{"formula": "Rb2SeS4", "sg": "No. 5", "case": "(001) surface", "xc": "HSE06, as a correction to r2SCAN+rVV10", "ionization energy (HSE06) [eV]": 5.51, "depth of the HSE06 conduction band minimum below the vacuum level [eV]": 3.12}
{"formula": "Rb4LiSc2CuP4", "sg": "I222", "case": "(010) surface", "xc": "HSE06, as a correction to r2SCAN+rVV10", "ionization energy (HSE06) [eV]": 1.19, "HSE06 electron affinity of the most stable surface [eV]": -0.39}
{"formula": "stannite-type CdCu2SiTe4", "case": "(001) surface, against: TiO2", "xc": "HSE06, with the vacuum from r2SCAN+rVV10", "ionization energy (HSE06) [eV]": 4.93, "depth of the HSE06 conduction band minimum below the vacuum level [eV]": 3.64}
{"formula": "orthorhombic perovskite GaGdO3", "case": "(010) surface, against: SiC", "xc": "HSE06, as a correction to r2SCAN", "remark": "about 0.8 eV less on a face of like energy", "ionization energy (HSE06) [eV]": 7.69, "depth of the HSE06 conduction band minimum below the vacuum level [eV]": 2.03}
{"formula": "Ta4NiZn3Bi2La2Sr4O24", "sg": "No. 2", "case": "(010) surface, against: InP", "xc": "HSE06, as a correction to r2SCAN", "ionization energy (HSE06) [eV]": 5.36, "depth of the HSE06 conduction band minimum below the vacuum level [eV]": 0.66}
{"formula": "rock-salt CsF", "sg": "No. 225", "case": "(100) surface, against: Si", "xc": "HSE06, as a correction to r2SCAN+rVV10", "ionization energy (HSE06) [eV]": 6.85, "depth of the HSE06 conduction band minimum below the vacuum level [eV]": -0.51}
{"formula": "Mg9Zn2O11HF", "sg": "No. 166", "case": "(0001) surface, against: CdTe", "xc": "HSE06, as a correction to r2SCAN+rVV10", "ionization energy (HSE06) [eV]": 8.24, "depth of the HSE06 conduction band minimum below the vacuum level [eV]": 3.86}
{"formula": "Re2W2O13", "sg": "No. 5", "case": "(001) surface", "xc": "HSE06, as a correction to r2SCAN+U+rVV10", "ionization energy (HSE06) [eV]": 9.64, "HSE06 electron affinity of the most stable surface [eV]": 5.77}
{"formula": "RhZnF7", "sg": "No. 74", "case": "(001) surface", "xc": "HSE06, as a correction to r2SCAN", "ionization energy (HSE06) [eV]": 11.27, "depth of the HSE06 conduction band minimum below the vacuum level [eV]": 9.25}
{"formula": "TaLuCa2O6", "sg": "No. 7", "case": "(010) surface, against: GaAs", "xc": "HSE06, as a correction to r2SCAN", "ionization energy (HSE06) [eV]": 7.17, "depth of the HSE06 conduction band minimum below the vacuum level [eV]": 1.03}
{"formula": "TaCu2CsS4", "sg": "No. 40", "case": "(010) surface", "xc": "HSE06, as a correction to r2SCAN+rVV10", "ionization energy (HSE06) [eV]": 4.92, "HSE06 electron affinity of the most stable surface [eV]": 1.76}
{"formula": "WNb2Ti3O14", "sg": "No. 11", "case": "(001) surface", "xc": "HSE06, as a correction to r2SCAN+rVV10", "ionization energy (HSE06) [eV]": 9.81, "HSE06 electron affinity of the most stable surface [eV]": 7.12}
{"formula": "VLi2F6", "sg": "No. 148", "case": "(0001) surface", "xc": "HSE06, as a correction to r2SCAN+rVV10", "ionization energy (HSE06) [eV]": 9.42, "HSE06 electron affinity of the most stable surface [eV]": 6.12}
{"formula": "SnMg2SiP4", "sg": "No. 82", "case": "(110) surface", "xc": "HSE06, as a correction to r2SCAN+rVV10", "ionization energy (HSE06) [eV]": 5.96, "depth of the HSE06 conduction band minimum below the vacuum level [eV]": 3.64}
{"formula": "Al2GaRbAs2Te2", "sg": "No. 119", "case": "(001) surface", "xc": "HSE06, as a correction to r2SCAN+rVV10", "ionization energy (HSE06) [eV]": 1.54, "HSE06 electron affinity of the most stable surface [eV]": -0.22}
{"formula": "SiBAsO6", "sg": "No. 5", "case": "(100) surface, against: CdTe", "xc": "HSE06, as a correction to r2SCAN+rVV10", "ionization energy (HSE06) [eV]": 10.78, "depth of the HSE06 conduction band minimum below the vacuum level [eV]": 4.30}
{"formula": "Ba2Ca2Cu2Ga2O6SeS", "sg": "P21/m", "case": "(010) surface", "xc": "HSE06, as a correction to r2SCAN+rVV10", "remark": "about 0.8 eV less on a face of like energy; the crystal distorts in a learned potential", "ionization energy (HSE06) [eV]": 4.77, "HSE06 electron affinity of the most stable surface [eV]": 3.00}
{"formula": "La3ZnAlSeS6", "sg": "P63", "case": "(10-10) surface", "xc": "HSE06, as a correction to r2SCAN+rVV10", "ionization energy (HSE06) [eV]": 5.82, "depth of the HSE06 conduction band minimum below the vacuum level [eV]": 2.75}
{"formula": "MoWO6", "sg": "No. 11", "case": "(001) surface", "xc": "HSE06, as a correction to r2SCAN+U+rVV10", "ionization energy (HSE06) [eV]": 9.61, "HSE06 electron affinity of the most stable surface [eV]": 6.88}
{"formula": "double perovskite TaGaCa2O6", "case": "(001) surface, against: GaN", "xc": "HSE06, as a correction to r2SCAN", "remark": "from the mean of two faces 2.0 eV apart; about 1.8 eV more on a face of like energy", "ionization energy (HSE06) [eV]": 6.66, "depth of the HSE06 conduction band minimum below the vacuum level [eV]": 0.57}
{"formula": "Hf2ThO6", "sg": "No. 62", "case": "(201) surface, against: GaN", "xc": "HSE06, as a correction to r2SCAN", "remark": "about 0.7 eV more on a face of like energy", "ionization energy (HSE06) [eV]": 7.10, "depth of the HSE06 conduction band minimum below the vacuum level [eV]": 0.62}
{"formula": "CdBaSiSe4", "sg": "No. 23", "case": "(010) surface", "xc": "HSE06, as a correction to r2SCAN+rVV10", "ionization energy (HSE06) [eV]": 6.20, "depth of the HSE06 conduction band minimum below the vacuum level [eV]": 3.35}
{"formula": "wurtzite BeSe", "sg": "P63mc", "case": "(10-10) surface, atoms: relaxed in HSE06, against: CdTe", "xc": "HSE06, as a correction to r2SCAN+rVV10", "ionization energy (HSE06) [eV]": 6.38, "depth of the HSE06 conduction band minimum below the vacuum level [eV]": 2.27}
{"formula": "WZn3O6", "sg": "No. 113", "case": "(001) surface", "xc": "HSE06, as a correction to r2SCAN+rVV10", "ionization energy (HSE06) [eV]": 10.83, "depth of the HSE06 conduction band minimum below the vacuum level [eV]": 7.24}